InGaZnO4 (amorphous), H atom (of a hydroxyl; nearest O at 0.974 and 2.32 Å; its O has Zn at 2.08 Å (which has 4 O), Ga at 2.13 Å (5 O), In at 2.18 Å (5 O)) at interstitial H (charge +1; as a hydroxyl; nearest metals Zn at 2.5 Å, Ga at 2.5 Å, In at 2.6 Å, In at 3.4 Å and In at 3.4 Å)
functional: HSE06 on r2SCAN geometries
remark: such values missed their lab check, which had only other elements; a learned potential made the glass
²H C_Q: 0.277 MHz
η (EFG): 0.06

amorphous SiO2 with an OH coverage of 4.1 nm⁻², etch step (*O)2SiF2 + H2O(g) → (*O)SiF2(OH) + *OH (H2O breaking the Si-O back bond), site with one Si atom initially bonded to two F (1.58, 1.58 Å) and two O (1.59, 1.61 Å), 1.45 nm² surface cell
functional: HSE06-D3(BJ)//r2SCAN+rVV10
remark: r2SCAN+rVV10 missed its lab check on barriers; one patch of a glass that a learned potential made; one site of one small amorphous model; the reference surface relaxed to a lower form; the surface is metastable, as it has a lower form
Ea from the adsorbed state: 0.98 eV
transition-state energy relative to the separated reactants: 0.62 eV
transition-state energy relative to the final state, ETS − EFS: 0.84 eV
max_(i<j) (Ej − Ei) along the reaction path: 0.98 eV